GaHg2AgS4 (I-42m, No. 121) by HSE06 -> calculated bandgap energy 1.19 eV